{"compound": "RuAg", "space_group": "P4/mmm, No. 123", "method": "LDA", "density of states within about 0.2 eV of the Fermi level [states/eV per atom]": 1.304, "mean Fermi velocity [10⁵ m/s]": 3.912}